{"compound": "monoclinic AsSeCl", "space_group": "C2/m", "system": "at 2 GPa", "method": "LDA", "remark": "without LO-TO splitting", "highest phonon wavenumber at q = 0 (without LO–TO splitting) [cm^-1]": 292}
{"compound": "tetragonal Al4N2PAs", "space_group": "I-42m", "method": "WC", "calculated E_gap [eV]": 0.00}
{"compound": "Pb2MnTeO6", "space_group": "Fm-3m", "system": "on the lattice of Ba2MnTeO6", "method": "PET-OMat-S (machine-learned potential)", "remark": "without LO-TO splitting", "highest phonon wavenumber at q = 0 (without LO–TO splitting) [cm^-1]": 637}
{"compound": "V2PdCu", "space_group": "P4/mmm", "method": "r²SCAN", "average volume per atom [Å³ per atom]": 13.2}
{"compound": "triclinic AlPSSe3", "space_group": "P1", "method": "MACE-MPA-0+D3(BJ) (machine-learned potential)", "average volume per atom [Å³ per atom]": 24.5}
{"compound": "cubic gold tin antimonide AuSnSb", "space_group": "F-43m", "method": "r²SCAN", "a-axis lattice constant [angstrom]": 6.790, "calculated density [g/cm³]": 9.281, "average nearest-neighbor distance [angstrom]": 2.940, "mean interatomic distance between gold and its 8 nearest neighbouring atoms [angstrom]": 2.940}
{"compound": "tetragonal CdSiBi2", "space_group": "I-42d", "method": "r²SCAN", "lowest zone-center optical phonon frequency (negative if imaginary) [cm^-1]": 17.35}
{"compound": "Pb4SeTe3", "space_group": "P4/mmm", "system": "+3% biaxial strain in the (110) plane", "method": "r²SCAN+rVV10", "average volume per atom [Å³ per atom]": 34.8}